{"compound": "K₅Ti₃F₁₄", "space_group": "P4/mnc, No. 128", "method": "r²SCAN+U", "ΔEf [eV/atom]": -3.46}